Simulation summary

[PBE0-D3(BJ)/SMD//B3LYP-D4] oxidation of the Si–H bond in SiH₂(OH)-H by peracetic acid in aqueous solution, reactants plus 3 explicit H2O, etchant conc. 1 M, multistep oxidative route (remark: this method missed its lab check; in ωB97M-V/SMD it lies below a neighboring minimum, so is no barrier from that side): free energy at 25 °C of the second activated complex (2 hydrogen transfers) relative to the sum of the individual reactant free energies = 56.2 kJ/mol
[r2SCAN meta-GGA] amorphous form of Ga₂O₃, Ga atom (bonded to 4 O; 3.90 Å from the defect) at an O vacancy holding one H (charge +1; as H on metal; the missing O was bonded to 3 Ga; nearest metals Ga at 1.9 Å, Ga at 2.0 Å, Ga at 2.4 Å, Ga at 2.8 Å and Ga at 3.6 Å) (remark: such values missed their lab check; a learned potential made the glass): quadrupole interaction constant C_Q of the ⁷¹Ga nucleus = -11.0 MHz, electric-field-gradient (EFG) asymmetry η = 0.64
[r2SCAN+rVV10//rev-vdW-DF2] an adlayer of EtCp on Al-terminated NiAl(100), 1.0 nm² cell (remark: not checked against measurements; at best metastable in rev-vdW-DF2; a forced packing, past saturation): E_form per adsorbate (mean, 5.0 nm⁻², reference states CH₄(g), H₂(g)) = 7.23 eV
[HSE06 hybrid DFT] cubic dysprosium sesquioxide, vanadium substituting for Dy, Wyckoff position 24d, coordinated by 6 O at an average distance of 2.28 Å: nearest-neighbor V-O distance (charge state +2) = 1.75 Å, magnitude of the V displacement from its lattice site for defect charge +2 = 0.22 Å, nearest-neighbor V-O distance (charge state +1) = 1.86 Å, magnitude of the V displacement from its lattice site for defect charge +1 = 0.06 Å, nearest-neighbor V-O distance (charge state 0) = 2.05 Å, magnitude of the V displacement from its lattice site for defect charge 0 = 0.02 Å
[RPBE//rev-vdW-DF2] reaction Al(CH₃)₂Cl₂(a) + Cu(a) → Al(CH₃)Cl₂(a) + Cu(CH₃)(a) on Al/Cu-terminated (001) η2-CuAl (axis setting b < c < a) (remark: this method puts whole depositions too far uphill): ΔrE for separately adsorbed species = -0.54 eV
[r2SCAN meta-GGA] amorphous In-Ga-Zn oxide (In:Ga:Zn = 3:1:1), O atom (bonded to 4 In; 3.78 Å from the defect) at an O vacancy with one H 2.9 Å away (charge -1; as H on metal; the missing O was bonded to 2 In, 1 Ga and 1 Zn; the metals nearest to the vacant site are In at 1.4 Å, Ga at 1.7 Å, In at 2.5 Å, Zn at 2.5 Å and In at 3.6 Å) (remark: not checked against measurements; a learned potential made the glass; metals trap two of the electrons, and in HSE06 such forms are almost never as stable as charge +1; without the cell's charged background, about 0.2 eV higher per unit of positive charge; with the core hole its sign may differ): initial-state O 1s binding energy relative to the average for oxygen in the defect-free film = 0.14 eV, change in the atom's initial-state O 1s binding energy on introducing the defect = 0.29 eV
[r2SCAN meta-GGA] amorphous InGaZnO_x (In/Ga/Zn molar ratio 1/2/1), O atom (bonded to 2 Ga and 1 Zn; 3.43 Å from the defect) at an O vacancy (charge 0; the missing O was bonded to 2 Ga and 1 Zn; nearest metals Ga at 1.6 Å, Ga at 1.9 Å, Zn at 2.6 Å, Ga at 3.0 Å and Ga at 3.1 Å) (remark: such values missed their lab check; a learned potential made the glass): ¹⁷O QCC (C_Q) = 5.50 MHz, electric-field-gradient (EFG) asymmetry η = 0.46
[HSE06 on r2SCAN geometries] amorphous In-Zn oxide (In:Zn = 2:1), In atom (bonded to 6 O at 2.12 to 2.22 Å), defect-free, quenched sample 4 (remark: such values missed their lab check, which had only other elements; a learned potential made the glass): ¹¹⁵In quadrupolar coupling constant C_Q = 153 MHz
[harmonic transition-state theory on rev-vdW-DF2] elementary step HfNF₃* + H* → HfNF₂* + HF* on Hf/N-terminated HfN(100) (remark: this method missed its lab check on barriers; a much lower path may exist; the saddle is mainly another motion than the bond's breaking; a reactant or product has no intact minimum): log10 of the forward rate constant in site⁻¹ s⁻¹ at 200 °C and unit coverages = -22.1, log10 of the forward rate constant in site⁻¹ s⁻¹ at 300 °C and unit coverages = -15.7, log10 of the forward rate constant in site⁻¹ s⁻¹ at 400 °C and unit coverages = -11.2
[PBEsol on r2SCAN geometries] OsAl in Pm-3m, Si migration by the vacancy mechanism, on Al's site, paired with a vacancy of Al (remark: not checked against measurements; an upper bound; activation energies built on it missed their lab check): 3D migration barrier = 3.72 eV, highest saddle-point energy for solute jumps, relative to the most stable solute–vacancy pair = 3.33 eV
[r2SCAN + harmonic transition-state theory] an N vacancy near the interface of Al2SiO5 on GaN(0001), 6.2 Å into the GaN from interface 2, the N face, (000-1), of GaN against Al2SiO5, total charge +2, reaction: H in the N vacancy → the vacancy + H on a nearby anion (remark: one path at one site in one model; only H's modes are counted; no tunnelling; not checked against measurements): forward H/D kinetic isotope effect at 125 °C = 1.1, forward H/D kinetic isotope effect at 400 °C = 1.3
[GGA-PBEsol] Cu replacing Si at the NiSi₂(111)/TiN(111) coincidence interface (Si-terminated NiSi₂, Ti-terminated TiN), 1 solute per 0.88 nm², 7:12 surface unit cell match, twist angle 10.9°, TiN strain -2.8% and -2.8% (remark: the same calculation in r2SCAN missed its lab check; an idealized interface, with no sites tried inside the TiN; the conductor would break within itself first): effect of solute on work of separation, per solute atom, Rice-Wang (positive = cohesion-enhancing, negative = embrittling), NiSi₂-side fracture surface carrying the solute = 0.02 eV